DFT results

a NiY2P(110) slab (space group #38) (8.3 Å film) was studied in MGGAC, where its work function equals 3.1 eV.